DFT results

The complex formed by a substitutional C impurity at the N site and a substitutional Li impurity at the Al site (C_N–Li_Al) in AlN (charge 0, spin 1/2, about Cs symmetry, nucleus: Li with 3 N at 1.89 to 2.00 Å, part of the defect, 3.36 Å from the atom with the most spin) was studied in r2SCAN on HSE06 geometries (remark: this charge is never the stable one), where its isotropic hyperfine constant a(⁷Li) equals 0.19 MHz, its axial component b of the ⁷Li hyperfine tensor (A∥ = A_iso + 2b) equals 0.55 MHz, its quadrupole coupling constant χ(⁷Li) equals -0.50 MHz and its net spin within the atom's Voronoi cell equals 0.000 electrons.